{"compound": "cubic In2O3", "system": "nickel interstitial defect (Ni_{i}), charge +4", "method": "PBEsol", "distance from Ni to O (the 6 nearest O) [Å]": 1.92, "stretching force constant between Ni and O (the 6 nearest O) [eV/Å²]": 7.0}
{"compound": "an extra N atom in amorphous Ti35Si22N43", "system": "mean over cells, no tunneling", "method": "r2SCAN + harmonic transition-state theory", "remark": "not checked against measurements; a most stable site has a host atom moved to another place, and a lower one may have been missed; exchange with the host's own atoms wasn't searched, and may be easier; for H in metallic glasses such barriers are mostly above the measured ones; a learned potential made the glass; may be off by several orders of magnitude", "log10 of the diffusivity in m²/s (25 °C)": -49.0, "log10 of the diffusivity in m²/s (100 °C)": -40.5, "log10 of the diffusivity in m²/s (400 °C)": -25.3}
{"compound": "a-SiO2 with F at an areal density of 4.1 × 10¹⁴ cm⁻²", "system": "etch step (*O)3SiF + COF2(g) → (*O)2SiF2 + *OCOF (COF2 breaking the Si-O back bond), at the Si that starts bonded to F at 1.56, O at 1.61, O at 1.62 and O at 1.64 Å, whose 1.64 Å bond breaks, 1.45 nm² cell", "method": "r2SCAN+rVV10", "remark": "one edge is a state of the slab's back; one patch of a glass that a learned potential made; one site of one small amorphous model; the surface is metastable, as it has a lower form", "highest occupied level of the slab (before the step, relative to vacuum) [eV]": -8.84, "lowest unoccupied level of the slab (before the step, relative to vacuum) [eV]": -2.35}
{"compound": "As-vacancy defect close to the HfO2-on-GaAs(001) interface (GaAs termination: Ga)", "system": "1.8 Å into the GaAs from interface 1, the upper cation-terminated (001) face of GaAs against HfO2, at a site bonded to 4 Ga", "method": "HSE06", "remark": "one site in one model; this method missed its lab check", "isotropic Ga-69 hyperfine coupling of the atom with the most spin (charge state -2) [MHz]": 1823.7}
{"compound": "diamond-cubic Ge", "system": "arsenic–phosphorus defect pair (AsGe–PGe), net spin 0 μB at charge +2 and 1 μB at charge +1", "method": "r²SCAN", "remark": "the pair isn't bound at some charges; such values missed their lab check", "relaxation energy (charge +2, from the geometry of charge +1) [eV]": 0.25, "Huang Rhys factor (charge +2, from the geometry of charge +1)": 14, "effective phonon energy (charge +2, along the +2/+1 configuration coordinate) [meV]": 18, "effective phonon energy (charge +1, along the +2/+1 configuration coordinate) [meV]": 14}
{"compound": "TaN(100) (cubic, clean, distorted)", "system": "surface Ta atom (bonded to 5 N, and to N of the adsorbate; 0.5 Å below the adsorbate-free surface's top heavy atom; one of 3 alike) beside intact adsorbed Hf(NEtMe)4, coverage 0.65 per nm²", "method": "PBEsol ΔSCF on r2SCAN+rVV10 geometries", "remark": "its lab check passed, but had no case like this; the thin slab distorts; the surface is metastable, as it has a lower form; the slab is probably too thin, so it may be 0.4 eV off", "core-level Ta 4f7/2 binding-energy shift (relative to the substrate's own line) [eV]": -0.11}
{"compound": "the reaction Rh(CF3C(O)CC(CF3)O)(CO)2* → Rh(CO)2* + CF3C(O)CC(CF3)O* on Rh(211)", "method": "RPBE//rev-vdW-DF2", "remark": "this method puts whole depositions too far uphill", "reaction energy (each species adsorbed separately) [eV]": 0.75}
{"compound": "a-InGaZnO4 cooled at a rate of 3 × 10¹² K/s", "system": "O atom (bonded to 3 In and 1 Ga; 2.53 Å from the defect) at an O vacancy with one H 2.4 Å away (charge -1; as H on metal; the missing O was bonded to 2 Ga and 1 Zn; the metals nearest to the vacant site are Zn at 1.4 Å, Ga at 1.4 Å, Ga at 2.0 Å, Zn at 3.4 Å and Zn at 3.7 Å)", "method": "r²SCAN", "remark": "not checked against measurements; a learned potential made the glass; it may ionize in a larger cell; metals trap two of the electrons, and in HSE06 such forms are almost never as stable as charge +1; without the cell's charged background, about 0.2 eV higher per unit of positive charge; with the core hole its sign may differ", "initial-state O 1s binding-energy shift (relative to its element's mean in the defect-free film) [eV]": 0.21, "initial-state O 1s binding-energy shift (relative to the same atom without the defect) [eV]": -0.07}